compound	symmetry	case	method	remark	result
wurtzite AlN	P63mc	Li on Al's site next to S on N's site, in its lowest form at each charge	DD-r2SCAN	not checked against measurements	minimum eigenvalue of the elastic dipole tensor P(q = +1), electron chemical potential at the VBM (positive for a defect that expands the host) 16.7 eV; elastic dipole P_mid (intermediate eigenvalue, positive for outward expansion of the crystal), charge +1, E_F = VBM 16.8 eV; highest elastic dipole principal value for the defect with charge +1, Fermi level at the top of the valence band (expansion positive) 21.3 eV
α-cristobalite SiO2(101) slab bearing 4.9 single silanols (≡Si-OH) per square nanometer of surface	-	band of the C-H stretch of CH bonded to two C and O (2 modes per cell) at the reacting site after the step O-SiMe3* + [AlMe2(OiPr)]2 → O-Al2Me3(OiPr)2* + SiMe4 (earlier: SiMe3(NMe2) binds at O-H and loses NMe2 as HNMe2), simulation cell of 1.6 nm²	rev-vdW-DF2	the product may have lower forms	average length of the stretching bonds 1.106 Å
HfSiO4	I41/amd	Zn on Hf's site, charge -1, spin 1/2, about Cs symmetry, nucleus: Si with 4 O at 1.57 to 1.67 Å, 1.67 Å from the atom with the most spin	HSE06	this charge is never the stable one; the isotropic part lacks core polarization	Fermi-contact hyperfine coupling a for silicon-29 28.3 MHz; ²⁹Si anisotropic HFCC A_aniso (A∥ = A_iso + 2A_aniso) -0.78 MHz
monoclinic hafnium(IV) oxide	P21/c, #14	Va_O-Sr_Hf, charge -1, spin 1/2, on the O site with 3 Hf at a mean 2.08 Å, about C1 symmetry, nucleus: O with 3 Hf at 2.06 to 2.13 Å, 2.13 Å from the atom with the most spin	r2SCAN on HSE06 geometries	-	e²qQ/h for ¹⁷O 0.85 MHz; integrated spin magnetization in the atom's Voronoi volume 0.037 electrons
am-Ga2O3	-	O atom (neighbours Ga at 1.80 Å (which has 4 O), Ga at 1.83 Å (4 O); 2.9 Å from the defect) at an O vacancy holding two H (charge 0; as two H on metals; the missing O was bonded to 3 Ga; nearest metals Ga at 1.7 Å, Ga at 2.1 Å, Ga at 2.9 Å, Ga at 3.2 Å and Ga at 3.5 Å)	LAK on r2SCAN geometries	such values missed their lab check; a learned potential made the glass	NQCC C_Q for ¹⁷O 5.16 MHz; EFG asymmetry parameter η 0.79
the aqueous cleavage of the Mo-O bond of MoO2(OH)-OMoO2OH (a cluster model of MoO3) by F⁻	-	3 further explicit waters, etchant at 1 mol/L, a path on which the metal first binds the new group	B3LYP-D4/C-PCM	this method missed its lab check; the metal has fewer neighbors than in many solids, so may react far more easily than its film; the metal may hold too few waters; ωB97M-V's barriers on metals are below measured ones; forms with a further bridge, which can be much lower, were left out	increase in Gibbs energy at 25 °C across the pair of points setting the barrier in ωB97M-V 25.4 kJ mol⁻¹
fluorinated (-111) surface of monoclinic HfO2 with 18.3 F atoms per nm²	-	reaction Hf* + 4 F* + TMEDA(g) → Hf vacancy + HfF4(TMEDA)(g) (TMEDA = tetramethylethylenediamine) at a top Hf atom (originally bonded to 6 F; already out on the surface, 6.3 Å from its lattice site), after surface restructuring, in a cell of 1.31 nm²	RPBE//r2SCAN+rVV10	not checked against measurements; the surface has many rebuilt forms, and lower ones may exist; the surface is metastable, as it has a lower form	overall reaction energy per atom removed -0.09 eV
m-HfO2(010) between two Mo(110) contacts (5.6 extra O/nm²)	-	O atom (bonded to 1 Ti at 1.92 Å, 1 Mo at 2.01 Å and 1 Hf at 2.05 Å; bonded to the added Ti; 1.9 Å into the monoclinic HfO2(010) from the electrode's outer plane) at Ti on Hf's site (3.2 Å into the monoclinic HfO2(010) from the electrode's outer plane) in a stack	r2SCAN ΔSCF	atoms' shifts narrowly missed their lab check; one small model of the interface; the oxide's binding energies are probably too high	O 1s XPS peak position in binding energy (E_F = 0, calibrated to one measured peak) 530.06 eV
amorphous In-Zn oxide (In:Zn = 5:1)	-	O atom (bonded to 4 In; 2.93 Å from the defect) at an O vacancy holding two H (charge 0; as two H on metals; the missing O was bonded to 3 In; nearest metals In at 2.0 Å, In at 2.3 Å, In at 2.5 Å, Zn at 2.9 Å and In at 3.4 Å)	r2SCAN	such values missed their lab check; a learned potential made the glass; the sign means little, as η is near 1	NQCC C_Q for ¹⁷O 1.55 MHz; EFG asymmetry parameter η 0.94
Si30C10O55H30 model of organosilicate glass (SiCOH) with a methyl-to-silicon ratio of 1:3	-	reaction Si-O + HBr → Si-Br + H-O of one molecule with one Si-O bond, lowest value found among bonds of this type	rev-vdW-DF2 on r2SCAN+rVV10 geometries	barely checked against measurements; the glass is a bond-switching model; probably about 0.2 eV too low, to judge by coupled cluster on molecules; the attacked bond doesn't fully break	saddle-point energy (isolated molecule + pristine glass taken as zero) 0.69 eV
zirconium(III) nitride	Fm-3m, #225	stretched along [111] with all other stress components relaxed to a constant 2 GPa hydrostatic tension, stress and strain in excess of their hydrostatic values	r2SCAN	past the first instability in r2SCAN	volumetric strain at a tensile strain of 20% 11.6 %; volumetric strain at a tensile strain of 22.5% 13.5 %; volumetric strain at a tensile strain of 25% 15.6 %; volumetric strain at a tensile strain of 27.5% 17.7 %; volumetric strain at a tensile strain of 30% 19.9 %; volumetric strain at a tensile strain of 32.5% 22.2 %
Co	Fm-3m	Ga on Co's site	RPBE	-	m_loc (solute) -0.1 μB; defect-induced magnetic moment change ΔM -2.8 μB
uncoated wurtzite-phase ZnO (10-10)	-	ordered monolayer of the carboxylic acid C7H5F9O2 (R-COOH → RCOO* + H*, R = 1H,1H,2H,2H-perfluorohexyl, H* on a surface anion), 2.39 molecules/nm², 2 per cell	optB88-vdW on rev-vdW-DF2 geometries	not checked against measurements	SAM formation energy per molecule vs the unfunctionalized surface and gas-phase precursor (negative if exothermic) -3.14 eV
metallic silver	Fm-3m, #225	He on an interstitial site at the 90° (edge) 1/2⟨110⟩ dislocation, Burgers vector b = 1/2⟨110⟩, ξ = ⟨112⟩, glide on (111), linear defect density of 1 per 9.9 Å	PBEsol	-	shortest bond length of He at the dislocation core 2.12 Å; Löwdin Q(He), core site 0.04 e; core-centre distance of the minimum-energy site 5.6 Å; percentage excess in Voronoi volume at its preferred site in the pristine core 3.8 %
amorphous In-Ga-Zn oxide (In:Ga:Zn = 5:1:6)	-	In atom (bonded to 5 O at 2.06 to 2.21 Å), defect-free, quenched sample 5	LAK on r2SCAN geometries	such values missed their lab check, which had only other elements; a learned potential made the glass	indium-115 quadrupolar coupling C_Q -137 MHz
HfC	Fm-3m	Rh migration by the interstitial mechanism	r2SCAN	not checked against measurements	migration energy for three-dimensional diffusion 1.51 eV; transition-state solution energy of Rh, highest saddle, vs. elemental bulk Rh 8.94 eV; energy of the true interstitial relative to the lowest-energy configuration, in which it occupies a host site 0.91 eV; direct interstitial hopping barrier (no intermediate substitutional configuration) 0.60 eV
cubic aluminium antimonide	-	point defect H_i, charge state +1, free-carrier scattering neglected, defect concentration 1 × 10²⁰ cm⁻³, T = 300 K, RTA	PBEsol (partly with r2SCAN force constants) + T-matrix and Boltzmann transport	the same calculation in r2SCAN missed its lab check on dopants that give free carriers; the defect's scattering is probably a little low; rough, as an atom is too loosely held to be harmonic	50% accumulation frequency of the lattice thermal conductivity 1.1 THz; Λ_ph at 50% cumulative κ_ph 270 nm
β-Si3N4(0001) slab with 6.0 OH and 6.0 NH surface sites per nm²	-	reaction O-H* + WF6 → O-WF5* + HF (first ligand exchange), simulation cell of area 1.50 nm²	transition-state theory on HSE06-D3(BJ)//r2SCAN+rVV10	r2SCAN+rVV10 missed its lab check on barriers; a lower path may exist; other bonds change too	base-10 logarithm of the forward reaction rate constant (s⁻¹) from the adsorbed complex at 100 °C -1.3; base-10 logarithm of the forward reaction rate constant (s⁻¹) from the adsorbed complex at 200 °C 1.7; base-10 logarithm of the forward reaction rate constant (s⁻¹) from the adsorbed complex at 300 °C 3.7; base-10 logarithm of the forward reaction rate constant (s⁻¹) from the adsorbed complex at 400 °C 5.1
hydroxylated MgO(111) surface (13.1 bridging OH per nm²) after adsorption of 6.6 HCl per nm²	-	cell area 0.92 nm²	HSE06//r2SCAN+rVV10	a rebuilt layer, which a real surface needn't reach	highest occupied state of the slab's upper half relative to the vacuum level -8.21 eV
In-Ga-Zn oxide (amorphous, 1:3:6 metal atomic ratio)	-	In atom (bonded to 5 O and 1 H; to 6 O without the defect; 1.94 Å from the defect) at an O vacancy holding one H (charge -1; as H on metal; the missing O was bonded to 3 In and 1 Zn; nearest metals In at 2.1 Å, Zn at 2.3 Å, In at 2.4 Å, In at 2.4 Å and In at 3.1 Å)	LAK on r2SCAN geometries	such values missed their lab check, which had only other elements; a learned potential made the glass; it may ionize in a larger cell; metals trap two of the electrons, and in HSE06 such forms are almost never as stable as charge +1	indium-115 quadrupolar coupling C_Q 240 MHz
formation of Al(CH3)2* and H* from AlH(CH3)2* on the Al/Rh-terminated RhAl(110) slab with Al preadsorbed at an areal density of 15.8 nm⁻²	-	A = 1.01 nm²	RPBE//rev-vdW-DF2	this method puts whole depositions too far uphill; the surface itself rearranges	ΔE of reaction with adsorbates at infinite separation 0.20 eV
diamond cubic elemental silicon	-	point defect Mn_Si, charge state +1, 2 unpaired electrons	r2SCAN + T-matrix	not checked against measurements; leaves out scattering by the defect's spin or reorientation	f_res,min from the phonon scattering phase shifts, sharp or broad resonance 2.8 THz
In-Ga-Zn oxide (amorphous, 5:1:3 metal atomic ratio)	-	O atom (bonded to 3 In; 2.66 Å from the defect) at an O vacancy with one H 3.0 Å away (charge -1; as H on metal; the missing O was bonded to 1 Ga and 2 Zn; the metals nearest to the vacant site are Ga at 1.6 Å, Zn at 1.7 Å, Zn at 2.0 Å, Zn at 3.0 Å and Zn at 3.2 Å)	HSE06 on r2SCAN geometries	such values missed their lab check; a learned potential made the glass; it may ionize in a larger cell; metals trap two of the electrons, and in HSE06 such forms are almost never as stable as charge +1	NQCC C_Q for ¹⁷O 4.97 MHz
Cu2Al3	P-3m1, #164	free-standing [2-1-10] NW (diameter 0.47 nm), modeled as a periodic Al3Cu2 cell of 5 atoms	PBEsol on rescaled r2SCAN geometries	not checked against measurements; run without spin, though it may be magnetic	E − E_bulk per atom at 0 K 1.285 eV atom⁻¹; energy relative to bulk, normalised to the nominal surface area (T = 0 K) 1.69 J/m²